DFT (r2SCAN) run on Li₅Hf₂F₁₃ (space group No. 12) finished: nearest neighbours (Li–F) = 1.93 Å, nearest neighbours (Hf–F) = 2.03 Å
DFT (r2SCAN) run on Ac₃BiSn₄O₁₄ (space group No. 166) finished: nearest neighbours (Sn–O) = 2.09 Å, nearest neighbours (Bi–O) = 2.25 Å, nearest neighbours (Ac–O) = 2.39 Å
DFT (r2SCAN) run on YNiSb (space group P63/mmc) finished: nearest neighbours (Ni–Sb) = 2.48 Å, nearest neighbours (Y–Ni) = 3.17 Å
DFT (r2SCAN) run on La4Pd12Si (space group Im-3m) finished: nearest neighbours (Pd–Si) = 2.41 Å, nearest neighbours (Pd–Pd) = 2.85 Å, nearest neighbours (La–Pd) = 3.03 Å
r2SCAN+rVV10 run on CaGeSe₂ (space group No. 6) finished: nearest neighbours (Ge–Se) = 2.59 Å, nearest neighbours (Ca–Se) = 2.91 Å
r2SCAN+rVV10 run on Y4SiTeSe2 (space group P2/m) finished: nearest neighbours (Y–Si) = 2.83 Å, nearest neighbours (Y–Se) = 2.85 Å, nearest neighbours (Y–Te) = 3.02 Å
DFT (r2SCAN) run on Pd₄Au₅ (space group No. 71) finished: nearest neighbours (Pd–Au) = 2.79 Å, nearest neighbours (Au–Au) = 2.84 Å
r2SCAN+U+rVV10 run on FeWCl5 (space group C2/c) finished: nearest neighbours (Fe–Cl) = 2.39 Å, nearest neighbours (W–Cl) = 2.46 Å